DFT results

[r2SCAN+rVV10] α-cristobalite SiO2(101) slab with single (Q3) silanols at a coverage of 4.9 nm⁻², surface O atom (bonded to Si, and to Al of the adsorbate; 0.3 Å below the adsorbate-free surface's top heavy atom) beside the adsorbed product of the step O-SiMe3* + AlMe3 → O-AlMe2* + SiMe4 (earlier: SiMe3(NMe2) binds at O-H and loses NMe2 as HNMe2), adsorbate coverage of 0.61 per nm² (remark: the product may have lower forms): bond length d(O-Si) = 1.59 Å, bond length between surface O and adsorbate Al = 1.75 Å
[scalar-relativistic r2SCAN] an isolated pair of neutral Fe and Sb atoms, lowest electronic state found, relative to the separate atoms (remark: not checked against measurements): E_int at R = 0.3 Å = 8351.3 eV, E_int at R = 0.35 Å = 5638.5 eV, E_int at R = 0.4 Å = 3941.6 eV, E_int at R = 0.45 Å = 2847.7 eV, E_int at R = 0.5 Å = 2062.7 eV, E_int at R = 0.6 Å = 1098.5 eV